First-principles data

[MACE-MPA-0 (machine-learned potential)] La3PdGa3Ge2 (No. 189): elastic constant C44 = 49.54 GPa, Poisson's ratio (Hill average) = 0.332
[DFT-PBEsol] scheelite SrWO4 (I41/a): elastic constant C44 = 31.15 GPa, Poisson's ratio (Hill average) = 0.306, longitudinal speed of sound in a polycrystal = 4.220 km/s, transverse speed of sound in a polycrystal = 2.230 km/s, elastic Debye temperature = 304.5 K
[SevenNet-l3i5 (machine-learned potential)] Co6HfZr2Si6 (No. 139): elastic constant C44 = 66.49 GPa, Poisson's ratio (Hill average) = 0.353
[DFT-PBEsol] ScAuZnAl (No. 216): elastic constant C44 = 58.75 GPa, Poisson's ratio (Hill average) = 0.359, longitudinal speed of sound in a polycrystal = 4.371 km/s, transverse speed of sound in a polycrystal = 2.052 km/s, elastic Debye temperature = 269.8 K
[MACE-MPA-0 (machine-learned potential)] Ru3Rh (No. 187): elastic constant C44 = 164.3 GPa, Poisson's ratio (Hill average) = 0.261
[PET-OMat-S (machine-learned potential)] MgSc4Ag5 (No. 123): elastic constant C44 = 39.26 GPa, Poisson's ratio (Hill average) = 0.353, longitudinal speed of sound in a polycrystal = 4.106 km/s, transverse speed of sound in a polycrystal = 1.959 km/s, elastic Debye temperature = 241.5 K
[PET-OMat-S (machine-learned potential)] Co2Ni (No. 139): elastic constant C44 = 139.2 GPa, Poisson's ratio (Hill average) = 0.268, longitudinal speed of sound in a polycrystal = 5.772 km/s, transverse speed of sound in a polycrystal = 3.248 km/s, elastic Debye temperature = 486.6 K
[PET-OMat-S (machine-learned potential)] TiPt2Cu (I4/mmm): elastic constant C44 = 107.9 GPa, Poisson's ratio (Hill average) = 0.309
[PET-MAD-S 1.6 (machine-learned potential)] ScPdAuAg (No. 119) (remark: doubtful: it relaxed to a cell whose proportions differ from the given one's by over 8%): elastic constant C44 = 71.19 GPa, Poisson's ratio (Hill average) = 0.334, longitudinal speed of sound in a polycrystal = 3.914 km/s, transverse speed of sound in a polycrystal = 1.954 km/s, elastic Debye temperature = 253.2 K
[PET-MAD-S 1.6 (machine-learned potential)] Ca2Cu3Al (No. 194): elastic constant C44 = 21.33 GPa, highest zone-centre vibration of the computed cell = 260.8 cm⁻¹, Poisson's ratio (Hill average) = 0.304, longitudinal speed of sound in a polycrystal = 4.529 km/s, transverse speed of sound in a polycrystal = 2.403 km/s, elastic Debye temperature = 304.6 K
[PET-OMat-S (machine-learned potential)] TiAuAl (No. 187): elastic constant C44 = 52.70 GPa, Poisson's ratio (Hill average) = 0.295, longitudinal speed of sound in a polycrystal = 4.726 km/s, transverse speed of sound in a polycrystal = 2.547 km/s, elastic Debye temperature = 330.7 K
[DFT-PBEsol] Rb2LiLuCl6 (No. 225): elastic constant C44 = 13.78 GPa, Poisson's ratio (Hill average) = 0.270
[MACE-MPA-0 (machine-learned potential)] FePtNi5 (No. 160): elastic constant C44 = 74.27 GPa, Poisson's ratio (Hill average) = 0.316
[PET-OMat-S (machine-learned potential)] ordered Cs2K0.5Na0.5As (No. 187): elastic constant C44 = 6.87 GPa, highest zone-centre vibration of the computed cell = 136.9 cm⁻¹, Poisson's ratio (Hill average) = 0.297, longitudinal speed of sound in a polycrystal = 2.117 km/s, transverse speed of sound in a polycrystal = 1.138 km/s, elastic Debye temperature = 106.8 K
[MACE-MPA-0 (machine-learned potential)] D022-TiNi3: elastic constant C44 = 116.5 GPa, Poisson's ratio (Hill average) = 0.298, longitudinal speed of sound in a polycrystal = 6.131 km/s, transverse speed of sound in a polycrystal = 3.291 km/s, elastic Debye temperature = 478.2 K
[MACE-MPA-0 (machine-learned potential)] Sc2NiIn (No. 123): elastic constant C44 = 49.42 GPa, Poisson's ratio (Hill average) = 0.286, longitudinal speed of sound in a polycrystal = 4.830 km/s, transverse speed of sound in a polycrystal = 2.643 km/s, elastic Debye temperature = 327.7 K